Computed values

ZrTeSe4 (C2/m) by r²SCAN+D3(BJ) → hole effective mass (harmonic mean over directions) 0.177 m_e
nickel digermanide (Fm-3m, cubic) by PBEsol → volume per atom 15.2 Å3/atom
LiScRhSb (F-43m, cubic) by r2SCAN → heat of formation -0.95 eV atom⁻¹
SnV2S5Te (P3m1), +1.5% biaxial strain in the (0001) plane, other dimensions held by rev-vdW-DF2 → magnetic moment 0.15 μB/atom
Ba2H3Br (P-3m1) by SCAN0 → calculated smallest valence-to-conduction band gap at the same k-point 4.357 eV
Ni5GaP (P4/mmm, tetragonal) by LDA → heat of formation -0.52 eV atom⁻¹
GaBNSb (P3m1, trigonal), pressurized to 3 GPa by rev-vdW-DF2 → density of states within about 0.4 eV of the Fermi energy 0.150 states/eV per atom
Au2CuPbTe4 (I-42m, tetragonal) by optB88-vdW (remark: doubtful: it includes the strain energy of another functional's geometry) → heat of formation -0.02 eV atom⁻¹